Computed values

Q: What does r2SCAN+rVV10 give for a vacuum-separated ZrO2 (001) slab containing 4 cation layers and constructed from the monoclinic structure (space group P21/c) (bare) (remark: not checked against measurements)?
A: The mean bond length in cation layer 1 (counted from the surface, mean of both faces) is 2.062 Å and the mean bond length in cation layer 2 (counted from the surface, mean of both faces) is 2.119 Å.